DFT results

Compound & Symmetry & System & Method & Remark & Result \\
\hline
Hg$_{3}$ZnS$_{3}$Se & P3m1 & - & r2SCAN & - & cell volume per atom 25.2 Å³/atom \\
ScSb$_{3}$Se$_{2}$Te$_{4}$ & R3m & - & rVV10 & - & cell volume per atom 31.2 Å³/atom \\
RbLuIn$_{2}$I$_{6}$ & R3 & - & PBEsol & doubtful & electron effective mass m* 2.06 m_e \\
Ba4N2HI & R-3m & - & AM05 & - & lowest ω$_{opt}$(Γ) (< 0 if imaginary) 24.15 cm-1 \\
ZrPd$_{3}$ & I4/mmm & using the TaPd$_{3}$ cell parameters & r2SCAN & - & in-plane ρλ product 15.37 10⁻¹⁶ Ω m²; c-axis resistivity scaling figure of merit (ρ$_{0λ}$) 17.21 10⁻¹⁶ Ω m² \\
Al$_{2}$SiTe & I$\bar{4}$2d & - & HSE06 & - & ΔE$_{f}$ -0.22 eV per atom \\
Mg2LaHgP3 & P63/mmc & - & BEEF-vdW & - & cell volume per atom 24.5 Å³/atom \\
Ta$_{3}$In & P4/mmm & - & r2SCAN & - & cell volume per atom 18.7 Å³/atom \\
CoNi5 & P4/mmm & +1.6% uniaxial strain along [110], other dimensions held & MEAM (force field) & without LO-TO splitting & highest-frequency Γ mode without LO–TO splitting 311 cm-1 \\
TiW$_{2}$Pt$_{2}$Al$_{3}$ & P4mm & - & HSE06 & - & ΔE$_{f}$ -0.49 eV per atom \\
Lu$_{2}$Ga & I4/mmm & - & r2SCAN & - & phonon resistivity ρ$_{ph}$ perpendicular to c at T = 300 K 30.11 μΩ cm; c-axis electron-phonon resistivity at 300 K 87.13 μΩ cm; e-ph coupling constant 0.409; electronic mean free path ℓ at 300 K 4.866 nm \\
Sc7GaN8 & I4/mmm & - & LDA & doubtful: the gap is so narrow that the bands may be crossed or inverted & calculated E$_{gap}$ 0.04 eV \\
In2N & R-3m & - & r2SCAN+D3(BJ) & - & density ρ 7.923 g/cm^3; ⟨d$_{NN}$⟩ 2.374 Å; lattice parameter a 3.385 Å; lattice parameter c 30.87 Å; average of the 3 shortest interatomic distances from the In site 2.374 Å \\
NaGaSe$_{2}$ & I$\bar{4}$2d & - & PBEsol & - & electron effective mass m* 0.20 m_e \\
BaHOCl & P6$_{3}$mc & using the BaHOBr cell parameters & SG4 & - & static dielectric constant ε$_{0}$ 8.5 \\
CdPbSSe & P$\bar{6}$m2 & - & r2SCAN+rVV10 & - & cell volume per atom 24.5 Å³/atom \\
HfTi$_{2}$O & Cmmm & - & LAK & - & cell volume per atom 15.0 Å³/atom \\
hexagonal VB$_{2}$ & - & +3% axial strain in the [0001] direction & MACE-MPA-0 (machine-learned potential) & without LO-TO splitting & highest-frequency Γ mode without LO–TO splitting 910 cm-1 \\
MoPt & Pmma & +2.4% shear strain between [010] and [001] & HSE06 & without LO-TO splitting & highest-frequency Γ mode without LO–TO splitting 231 cm-1 \\
ScInN$_{2}$ & P2/m & - & revM06 & - & calculated E$_{gap}$ 4.52 eV \\
Ba$_{4}$C$_{3}$F & Pm$\bar{3}$m & - & HISS & - & calculated E$_{gap}$ 0.00 eV \\
La$_{2}$GaSi$_{2}$ & P4/mbm & using the Y$_{2}$GaSi$_{2}$ cell parameters & PBEsol & - & calculated E$_{gap}$ 0.00 eV \\
CaAuAg & Imm2 & - & HSE06 & - & calculated E$_{gap}$ 0.00 eV \\
Li5InO4 & C2/m & - & HSE06 & - & calculated E$_{gap}$ 3.30 eV \\